Computed values

compound & case & method & remark & initial-state Ga 1s binding energy relative to the average for gallium in the defect-free film [eV] & change in the atom's initial-state Ga 1s binding energy on introducing the defect [eV] \\
\hline
amorphous GaZnO_x (Ga/Zn = 1/1) & Ga atom (bonded to 4 O; 3.63 Å from the defect) at interstitial H (charge -1; as H on metal; nearest metals Zn at 1.6 Å, Zn at 1.9 Å, Ga at 2.2 Å, Ga at 3.0 Å and Ga at 3.1 Å) & DFT-r2SCAN & not checked against measurements; a learned potential made the glass; usually not the lowest form at this charge; without the cell's charged background, about 0.2 eV higher per unit of positive charge; with the core hole its sign may differ & 0.04 & -0.03 \\